1. aqueous first transition state for cleaving the Si-O bond of SiF3-OSiH3 (a SiO2 cluster) by acid hydrolysis involving H3O⁺, 1 further explicit water, etchant at 1 mol/L, associative path; at this point: Si-O forms: ωB97M-V/SMD//B3LYP-D4 WBI of the Si–O bond to the leaving group 0.71, IAO net charge q(Si) of the central atom 2.08 e, net atomic charge of the leaving O from IAO population analysis -0.99 e, Wiberg bond index of the forming Si–O bond 0.24
2. third transition state in the aqueous cleavage of the Si-O bond of Si(OH)3-OSn(OH)3 (a cluster model of a silicate of Sn) by water, 3 further explicit waters, in pure water, associative path; at this point: Si-O breaks: ωB97M-V/SMD//B3LYP-D4 WBI of the Si–O bond to the leaving group 0.23, IAO net charge q(Si) of the central atom 1.90 e, net atomic charge of the leaving O from IAO population analysis -0.87 e
3. the first transition state in the aqueous cleavage of the Si-O bond of Si((CH2)3NH2)(OH)2-OSiH3 (a cluster model of a low-k film or a silane's monolayer) by H3PO4, 3 further explicit waters, etchant at 1 mol/L, associative path; at this point: Si-O forms: ωB97M-V/SMD//B3LYP-D4 WBI of the Si–O bond to the leaving group 0.61, IAO net charge q(Si) of the central atom 1.77 e, net atomic charge of the leaving O from IAO population analysis -1.03 e, Wiberg bond index of the forming Si–O bond 0.30
4. TS2 of the aqueous Si(OSiH3)(OH)2-OSiH3 + H2O reaction (Si–O cleavage, cluster model of SiO2), no further explicit waters, etchant at 1 mol/L, associative path; at this point: Si-O breaks and H transfer: ωB97M-V/SMD//B3LYP-D4 WBI of the Si–O bond to the leaving group 0.36, IAO net charge q(Si) of the central atom 1.90 e, net atomic charge of the leaving O from IAO population analysis -0.97 e
5. third intermediate in the aqueous cleavage of the Si-O bond of Si(OSiH3)(OH)2-OH (a cluster model of SiO2) by HF2⁻ with NH4⁺, 3 further explicit waters, etchant at 1 mol/L, its parts already together, associative path; at this point: adduct: ωB97M-V/SMD//B3LYP-D4 WBI of the Si–O bond to the leaving group 0.41, IAO net charge q(Si) of the central atom 1.91 e, net atomic charge of the leaving O from IAO population analysis -0.73 e, WBI(Si–F, new bond) 0.50
6. third intermediate in the aqueous cleavage of the Si-O bond of SiF3-OSi(OH)3 (a cluster model of SiO2) by acid hydrolysis with H3O⁺, 4 further explicit waters, etchant at 1 mol/L, associative path; at this point: adduct: ωB97M-V/SMD//B3LYP-D4 WBI of the Si–O bond to the leaving group 0.30, IAO net charge q(Si) of the central atom 2.05 e, net atomic charge of the leaving O from IAO population analysis -0.85 e
7. TS2 of the aqueous Si(OH)2F-OSiH3 + H2O reaction (Si–O cleavage, cluster model of SiO2), 4 further explicit waters, in pure water, associative path; at this point: H transfer: ωB97M-V/SMD//B3LYP-D4 WBI of the Si–O bond to the leaving group 0.68, IAO net charge q(Si) of the central atom 1.92 e, net atomic charge of the leaving O from IAO population analysis -1.03 e
8. intermediate formed during Si–O scission of Si(OSiH3)F2-OSiH3 (SiO2 model cluster) by OH⁻ in water, 1 further explicit water, etchant at 1 mol/L, associative path; at this point: adduct: ωB97M-V/SMD//B3LYP-D4 WBI of the Si–O bond to the leaving group 0.64, IAO net charge q(Si) of the central atom 1.94 e, net atomic charge of the leaving O from IAO population analysis -1.01 e
9. second transition state in the aqueous cleavage of the Si-O bond of SiF3-OHf(OH)3 (a cluster model of a silicate of Hf) by HF with H3O⁺, 3 further explicit waters, etchant at 1 mol/L, its parts already together, associative path; at this point: 2 H transfers: ωB97M-V/SMD//B3LYP-D4 WBI of the Si–O bond to the leaving group 0.70, IAO net charge q(Si) of the central atom 2.04 e, net atomic charge of the leaving O from IAO population analysis -0.94 e
10. second intermediate state on the reaction path for Si–O bond rupture by HF in water-solvated SiF3-OSi(OH)3 (cluster model for SiO2), 4 further explicit waters, etchant at 1 mol/L, associative path; at this point: adduct: ωB97M-V/SMD//B3LYP-D4 WBI of the Si–O bond to the leaving group 0.57, IAO net charge q(Si) of the central atom 1.98 e, net atomic charge of the leaving O from IAO population analysis -1.04 e
11. first transition state in the aqueous cleavage of the Si-O bond of Si(OH)F2-OH by H3PO4 with H3O⁺, 3 further explicit waters, etchant at 1 mol/L, its parts already together, associative path; at this point: Si-O forms: ωB97M-V/SMD//B3LYP-D4 WBI of the Si–O bond to the leaving group 0.73, IAO net charge q(Si) of the central atom 2.06 e, net atomic charge of the leaving O from IAO population analysis -0.87 e, Wiberg bond index of the forming Si–O bond 0.10
12. second intermediate in the aqueous cleavage of the Si-O bond of SiF3-OSn(OH)3 (a cluster model of a silicate of Sn) by OH⁻, 3 further explicit waters, etchant at 1 mol/L, associative path; at this point: adduct: ωB97M-V/SMD//B3LYP-D4 WBI of the Si–O bond to the leaving group 0.48, IAO net charge q(Si) of the central atom 2.01 e, net atomic charge of the leaving O from IAO population analysis -0.85 e
13. first intermediate in the aqueous cleavage of the Si-O bond of Si(OSiH3)3-OH (a cluster model of SiO2) by water (helped by F⁻), 3 further explicit waters, etchant at 1 mol/L, associative path; at this point: adduct: ωB97M-V/SMD//B3LYP-D4 WBI of the Si–O bond to the leaving group 0.70, IAO net charge q(Si) of the central atom 1.86 e, net atomic charge of the leaving O from IAO population analysis -0.91 e
14. first saddle point for aqueous H2F3⁻ etching of the Si-O bond of Si(CH3)(OH)2-OSi(OH)3, modelling a low-k organosilicate, 3 further explicit waters, etchant at 1 mol/L, associative path; at this point: Si-F forms and 2 H transfers: ωB97M-V/SMD//B3LYP-D4 WBI of the Si–O bond to the leaving group 0.70, IAO net charge q(Si) of the central atom 1.82 e, net atomic charge of the leaving O from IAO population analysis -1.02 e, Wiberg bond index of the forming Si–F bond 0.20
15. the second intermediate in the aqueous cleavage of the Si-O bond of SiF-O at a corner of the prism Si6O9, on the edge between its two triangles, whose other corners bear H (a cluster model of SiO2) by acid hydrolysis with H3O⁺, 3 further explicit waters, etchant at 1 mol/L, associative path; at this point: adduct: ωB97M-V/SMD//B3LYP-D4 WBI of the Si–O bond to the leaving group 0.61, IAO net charge q(Si) of the central atom 1.88 e, net atomic charge of the leaving O from IAO population analysis -1.00 e
16. the third transition state in the aqueous cleavage of the Si-O bond of Si(OH)3-OSi(OH)3 (a cluster model of SiO2) by HF, 2 further explicit waters, etchant at 1 mol/L, associative path; at this point: Si-O breaks: ωB97M-V/SMD//B3LYP-D4 WBI of the Si–O bond to the leaving group 0.23, IAO net charge q(Si) of the central atom 1.96 e, net atomic charge of the leaving O from IAO population analysis -0.87 e
17. transition state in the aqueous cleavage of the Si-O bond of Si(CH3)2-O in the ring Si(CH3)2O(SiH2O)2 (a cluster model of a low-k organosilicate) by HF with H3O⁺, 3 further explicit waters, etchant at 1 mol/L, its parts already together, direct path with no adduct; at this point: Si-F forms, Si-O breaks and 3 H transfers: ωB97M-V/SMD//B3LYP-D4 WBI of the Si–O bond to the leaving group 0.41, IAO net charge q(Si) of the central atom 1.68 e, net atomic charge of the leaving O from IAO population analysis -0.96 e, Wiberg bond index of the forming Si–F bond 0.35
18. second intermediate in the aqueous cleavage of the Si-O bond of Si(OH)3-OH by water, 4 further explicit waters, in pure water, associative path; at this point: adduct: ωB97M-V/SMD//B3LYP-D4 WBI of the Si–O bond to the leaving group 0.39, IAO net charge q(Si) of the central atom 1.88 e, net atomic charge of the leaving O from IAO population analysis -0.72 e
19. first intermediate species in the splitting of the Si–O linkage of Si(OH)3–OSi(OH)3 (a molecular cluster model of SiO2) by HF attack in water, 1 further explicit water, etchant at 1 mol/L, associative path; at this point: adduct: ωB97M-V/SMD//B3LYP-D4 WBI of the Si–O bond to the leaving group 0.55, IAO net charge q(Si) of the central atom 1.93 e, net atomic charge of the leaving O from IAO population analysis -1.05 e, WBI(Si–F, new bond) 0.49
20. first intermediate in the aqueous cleavage of the Si-O bond of Si(OH)2-O in the ring Si(OH)2O(SiH2O)3 (a cluster model of SiO2) by two HF, 3 further explicit waters, etchant at 1 mol/L, its parts already together, associative path; at this point: adduct: ωB97M-V/SMD//B3LYP-D4 WBI of the Si–O bond to the leaving group 0.50, IAO net charge q(Si) of the central atom 1.91 e, net atomic charge of the leaving O from IAO population analysis -0.99 e, WBI(Si–F, new bond) 0.49
21. first intermediate in the aqueous cleavage of the Si-O bond of Si(NH2)2(OH)-OSiH3 (a cluster model of silicon oxynitride) by H3PO4 with H3O⁺, 3 further explicit waters, etchant at 1 mol/L, its parts already together, associative path; at this point: adduct: ωB97M-V/SMD//B3LYP-D4 WBI of the Si–O bond to the leaving group 0.70, IAO net charge q(Si) of the central atom 1.83 e, net atomic charge of the leaving O from IAO population analysis -1.02 e
22. intermediate in the aqueous cleavage of the Si-O bond of Si(CH2Cl)(CH3)2-OSiH3 (a cluster model of a silylated oxide or low-k film) by OH⁻, 3 further explicit waters, etchant at 1 mol/L, associative path; at this point: adduct: ωB97M-V/SMD//B3LYP-D4 WBI of the Si–O bond to the leaving group 0.37, IAO net charge q(Si) of the central atom 1.51 e, net atomic charge of the leaving O from IAO population analysis -1.02 e
23. first transition state in the aqueous cleavage of the Si-O bond of Si(OH)F2-OH by two HF, 3 further explicit waters, etchant at 1 mol/L, its parts already together, associative path; at this point: Si-F forms and 2 H transfers: ωB97M-V/SMD//B3LYP-D4 WBI of the Si–O bond to the leaving group 0.76, IAO net charge q(Si) of the central atom 2.02 e, net atomic charge of the leaving O from IAO population analysis -0.90 e, Wiberg bond index of the forming Si–F bond 0.21
24. second transition state in the aqueous cleavage of the Si-O bond of Si(OH)3-OSi(CH3)3 (a cluster model of a silylated oxide or low-k film) by HF, 3 further explicit waters, etchant at 1 mol/L, associative path; at this point: H transfer: ωB97M-V/SMD//B3LYP-D4 WBI of the Si–O bond to the leaving group 0.48, IAO net charge q(Si) of the central atom 1.91 e, net atomic charge of the leaving O from IAO population analysis -0.90 e